DFT results

Formula  Space group  System  Theory  Remark  Mean Fermi velocity [10⁵ m/s]
trigonal GaAlNSb  P3m1  -  DFT-LDA  doubtful  9.007
tetragonal V2MoNi intermetallic  P4/mmm  1.5 GPa  DFT-LDA  doubtful  2.423
tetragonal V2AuAl intermetallic  I4/mmm  -  HSE06 hybrid DFT  doubtful  6.074
AuCu3-type YSn3  -  -  r2SCAN meta-GGA  -  7.629
cubic YAgCuSn intermetallic  F-43m  -  HSE12s  doubtful  9.716
Ag2CuIn  P4/mmm  -  SCAN  doubtful  12.31
hexagonal NbAu2 intermetallic  P6/mmm  biaxially strained by +1% in the (0001) plane  rMS-RPBEl  doubtful  5.986
cubic ordered Cd0.5Zn0.5  Pm-3m  -  vdW-DF-cx  doubtful  13.40
tetragonal WRhNi2 intermetallic  I4/mmm  biaxially strained by -1.5% in the (100) plane  r2SCAN+rVV10  -  3.409
NiAs-type ScTe  P63/mmc  -  HSE06 hybrid DFT  doubtful  5.125
tetragonal NbZrInAl intermetallic  P4mm  -  MVS  doubtful  4.162
TaRu  Cmcm  on the lattice of TaCu  DFT (PBEsol)  doubtful  3.551